Computed values

[r2SCAN+rVV10] Ga1 In1 O4 Zn1 (#160), Nb_{In}, 1 in every 4 substituted (remark: doubtful: the moment doesn't fit the electron count, so bands are partly filled on this k-mesh): net spin magnetic moment per cell = 1.514 μB, largest on-site spin moment = 0.854 μB